First-principles data

## CoNiZnGe (space group I-4m2)
MVS results
density of electronic states g(E) within roughly 0.2 eV on either side of the Fermi level: 0.570 states/eV per atom
mean carrier speed at the Fermi energy: 4.276 10⁵ m/s

## K2Li2TiTe4 (space group C222)
r2SCAN+D3(BJ)-ATM results
remark: without LO-TO splitting
highest phonon wavenumber at q = 0 (without LO–TO splitting): 399 cm-1